With r2SCAN+D4, we obtain for the (010) AlInTe₃ surface in P2₁/c (film thickness 12.2 Å) a surface energy σ of 0.27 J m⁻².
With HSE06 hybrid DFT, we obtain for the (100) GeNSc₃ surface in P4/mbm (film thickness 12.2 Å) an electronic DOS in a window of about ±0.2 eV centered on the Fermi energy of 0.638 states/eV per atom.